First-principles data

Calculations on Ti at the Al position paired with Li at the Al position in wurtzite AlN (charge +1, spin 1, about C1 symmetry, nucleus: Al with 4 N at 1.87 to 1.89 Å, 1.89 Å from the atom with the most spin) with PBEsol on HSE06 geometries (remark: the ground state is unsure; the isotropic part lacks core polarization) yield an isotropic ²⁷Al HFCC of -11.2 MHz and a ²⁷Al anisotropic hyperfine constant b (A∥ = a + 2b) of 0.62 MHz.